Computed values

[r2SCAN meta-GGA] LaAu2ZnGe (I-4m2, no. 119): density of states at the Fermi energy = 0.41 per eV per atom
[r2SCAN+rVV10] ordered Sr0.5Ca0.5YTe2 (P2/m, no. 10): imaginary part of the dielectric constant due to interband transitions at 0.5 eV = 0.46, imaginary part of the dielectric constant due to interband transitions at 0.75 eV = 0.66, imaginary part of the dielectric constant due to interband transitions at 1 eV = 7.6, imaginary part of the dielectric constant due to interband transitions at 1.25 eV = 2.8, imaginary part of the dielectric constant due to interband transitions at 1.5 eV = 1.8, imaginary part of the dielectric constant due to interband transitions at 2 eV = 1.6
[r2SCAN meta-GGA] TiRuC (P-62m, no. 189): mean net atomic charge of Ti from Bader analysis = 1.57 e, mean net atomic charge of Ru from Bader analysis = -0.22 e, mean net atomic charge of C from Bader analysis = -1.36 e
[r2SCAN meta-GGA] ScNi4Zn8 (I4/mmm, no. 139): Sc 3d projected DOS at the Fermi level (states/eV per Sc atom) = 1.40, Ni 3d projected DOS at the Fermi level (states/eV per Ni atom) = 0.55, Zn 3d projected DOS at the Fermi level (states/eV per Zn atom) = 0.013
[r2SCAN meta-GGA] MgRuRhSi (F-43m, no. 216): imaginary part of the dielectric constant due to interband transitions at 3 eV = 12, imaginary part of the dielectric constant due to interband transitions at 5 eV = 5.4
[r2SCAN+rVV10] K3Y3SnS8 (R-3m): m_h* (ab plane) = 0.71 m₀, hole effective mass along the c axis = 6.1 m₀
[r2SCAN meta-GGA] BaAuPuS3 (Cmcm, no. 63): net spin moment = 0.83 Bohr magnetons per atom
[r2SCAN meta-GGA] Ba3InTc2O9 (P63/mmc): volume per atom = 14.1 Å3/atom
[r2SCAN meta-GGA] BaGaSi (P-6m2, no. 187): volume per atom = 26.7 Å3/atom
[r2SCAN+U+rVV10] ordered Rb1.5Li0.5MnCl4 (P-3m1, no. 164): DOS effective mass m_d* of the conduction band = 0.67 m₀, effective conduction band density of states (300 K) = 1.4e+19 per cm³, separation between the lowest conduction band and the next one of the same spin = 0.22 eV, valence-band hole effective mass = 2.8 m₀, DOS effective mass m*_DOS (holes) = 4.8 m₀, VB effective density of states at 300 K = 2.6e+20 per cm³
[r2SCAN meta-GGA] Ti4CuGaN2 (P-6m2, no. 187): ΔE_f = -1.16 eV/atom
[r2SCAN+rVV10 shifted to the HSE06 gap] Nb2Te6I (P21/c, no. 14): zero-frequency electronic refractive index = 3.78, ε_∞ = 14.3, refractive index n (λ = 589 nm) = 4.02, zero-frequency electronic birefringence Δn(0) = 0.530, birefringence (λ = 589 nm) = 0.549, photon energy at which the direct absorption coefficient reaches 1 μm⁻¹ = 1.11 eV
[r2SCAN meta-GGA] monoclinic MgB12C2: 46 component of the elastic stiffness tensor in Voigt notation = -9.6 GPa
[r2SCAN meta-GGA] Ti4InBi (Cmmm, no. 65): Bi NQCC (absolute value) = 77.5 MHz, highest ν_NQR(Bi) = 12.3 MHz
[r2SCAN meta-GGA] Y2In (P-62m, no. 189): μ_0M_s = 0.20 T, spin polarization at E_F = 47 %
[r2SCAN meta-GGA] YZn2Si2 (I4/mmm, no. 139): CIELAB lightness = 81, CIELAB a* (+ red, − green) = 2, CIELAB yellow-blue coordinate b* = 6, CIELAB chroma C* = 6
[r2SCAN meta-GGA] LiAcPt2In (I-4m2): ΔE_f = -0.97 eV/atom
[HSE06 hybrid DFT] HfZr3O8 (I-42m): theoretical bandgap energy = 5.83 eV
[r2SCAN+rVV10 shifted to the HSE06 gap] Ra3PbS4 (Pmmm, no. 47): zero-frequency electronic refractive index = 2.38, ε_∞ = 5.68, refractive index n (λ = 589 nm) = 2.59, zero-frequency electronic birefringence Δn(0) = 0.098, birefringence (λ = 589 nm) = 0.232, photon energy at which the direct absorption coefficient reaches 1 μm⁻¹ = 2.76 eV
[r2SCAN meta-GGA] CsPdCr2O8 (P-3, no. 147): m_h* (ab plane) = 3.5 m₀
[r2SCAN+rVV10] C5H12F5N2P (Cc, no. 9): V_zz(P) = -3.67 ×10²¹ V/m², quadrupole asymmetry parameter for phosphorus = 0.21
[r2SCAN meta-GGA] Y3Rh2Au3 (P-62m, no. 189): bulk modulus = 110 GPa
[r2SCAN+rVV10] Pt3P2S8 (P-3m1, no. 164): volume per atom = 23.6 Å3/atom
[r2SCAN+rVV10] CsHgBr3 (C2/c, no. 15): ΔE_f = -1.19 eV/atom
[r2SCAN meta-GGA] BaPtWO6 (P312, no. 149): volume per atom = 15.4 Å3/atom
[r2SCAN+rVV10] C12H14N2O (P21): 11 component of the elastic stiffness tensor in Voigt notation = 23.3 GPa, 12 component of the elastic stiffness tensor in Voigt notation = 9.5 GPa, 13 component of the elastic stiffness tensor in Voigt notation = 7.9 GPa, 22 component of the elastic stiffness tensor in Voigt notation = 16.3 GPa, 23 component of the elastic stiffness tensor in Voigt notation = 8.7 GPa, 33 component of the elastic stiffness tensor in Voigt notation = 18.6 GPa
[r2SCAN meta-GGA] Sc4Pt3Ge (R-3m, no. 166): optical reflectivity R at 450 nm = 33 %, optical reflectivity R at 550 nm = 40 %, optical reflectivity R at 633 nm = 46 %, optical reflectivity R at 650 nm = 49 %
[r2SCAN meta-GGA] RhAuBi2 (P-3m1): shear modulus = 24.6 GPa, tensile modulus = 68.1 GPa, Poisson's ratio = 0.38, theoretical density = 12.7 g/cm3, bulk modulus under hydrostatic loading = 95.4 GPa, universal anisotropy factor A_U = 0.60
[r2SCAN meta-GGA] Mn12Zn4CN3 (P4/mmm, no. 123): ΔE_f = -0.31 eV/atom
[r2SCAN meta-GGA] Sc4Ni2Ru (R-3m, no. 166): V_zz(Ni) = -1.15 ×10²¹ V/m², quadrupole asymmetry parameter for nickel = 0.00, Ni NQCC (absolute value) = 4.49 MHz, highest ν_NQR(Ni) = 2.25 MHz, V_zz(Ru) = 0.65 ×10²¹ V/m², quadrupole asymmetry parameter for ruthenium = 0.00
[r2SCAN meta-GGA] Ir3Ga2S2 (R-3m, no. 166): theoretical band-gap energy (incl. SOC) = 0.00 eV
[r2SCAN meta-GGA] HfPd2Au2 (C2/m, no. 12): mean net atomic charge of Hf from Bader analysis = 1.91 e, mean net atomic charge of Pd from Bader analysis = -0.40 e, mean net atomic charge of Au from Bader analysis = -0.56 e